Computed values

Na2LiTlI4 [Cmmm], +0.5% biaxial strain in the (010) plane by r2SCAN → cell length a 9.389 angstrom, lattice parameter b 13.01 angstrom, c lattice constant 4.565 angstrom, D_calc 4.556 g/cm3, mean NN distance 3.166 angstrom, shortest Tl–neighbor distance in the first coordination shell 3.447 angstrom
K4HClBr2 [P2/m] by r2SCAN → softest optical mode frequency at q = 0 (negative if unstable) 46.94 cm⁻¹, ⟨ε_∞⟩ 2.430, isotropically averaged refractive index n(λ → ∞) 1.559